Q: What does r2SCAN on HSE06 geometries give for the N_O-Ge_La complex in hexagonal La2O3 in P-3m1 (charge +3, spin 1/2, on the O site with 4 La at a mean 2.39 Å, about C1 symmetry, nucleus: La with 7 O at 2.32 to 2.85 Å and 1 N at 2.86 Å, 2.86 Å from the atom with the most spin) (remark: the isotropic part lacks core polarization)?
A: The isotropic ¹³⁹La hyperfine coupling a is -13.8 MHz and the axial ¹³⁹La hyperfine coupling b (A∥ = a + 2b) is 3.17 MHz.